SCAN predicts that a neutral S vacancy (next to 3 Sn) in TiSn3S8 (space group R-3m) (24-atom cell, from the pure elements) (remark: doubtful: it includes the strain energy of another functional's geometry) has a formation enthalpy of 1.34 eV.
HSE06@PBE predicts that a neutral Re vacancy in ReNCl4 (space group I4) (24-atom cell) has a calculated energy of the lowest unoccupied state relative to the highest occupied state of 1.075 eV, a total magnetization of the cell of 1 μB and a largest local spin magnetic moment μ_spin of 0.247 μB.
r²SCAN+rVV10 predicts that a neutral Ti vacancy defect (Vac_Ti) (site 2 of 2) in CoNiTi2O6 (space group R3) (40-atom supercell) (remark: not the ground state; doubtful) has a calculated largest spacing between adjacent energy levels near the Fermi level of 0.741 eV.
r²SCAN gives a neutral Si antisite on the Ge site (Si_Ge) in ordered Mg2Si0.25Ge0.75 (space group Pm-3m) (24-atom supercell) an average outward displacement of the defect's nearest neighbors of -0.005 Å and a largest host-atom relaxation distance of 0.005 Å.
r²SCAN predicts that the (010) facet of Ti2CN (space group Pmmn) (8.5 Å thick) has a density of states N(E) averaged over approximately EF ± 0.2 eV of 0.198 states/eV per atom.
PBE gives TaNbWC3 (space group Imm2) an a of 3.135 Å, a b lattice parameter of 4.439 Å, a lattice constant c of 9.438 Å, a density of 12.48 g/cc, a mean nearest-neighbor separation of 2.210 Å and a separation of the closest pair of atoms of 2.202 Å.
vdW-DF2 gives the (010) surface of PdNiSi2 (space group Pmn21) (5.4 Å film) (remark: doubtful: it includes the strain energy of another functional's geometry) a surface energy σ of 1.10 J/m^2.
SevenNet-0 (machine-learned potential) gives a vanadium-for-Ti substitution in Ti2ZrCN2 (space group I4/mmm) (1 in every 10 substituted) a ΔE_sub of 1.66 eV.